First-principles data

* CoCu (R-3m), at 10 GPa: MACE-MPA-0 (machine-learned potential) ΔH relative to Cmmm -58.72 meV atom⁻¹